First-principles data

cubic barium metatitanate by PBEsol => highest zone-center phonon frequency of the computed cell 737.6 cm-1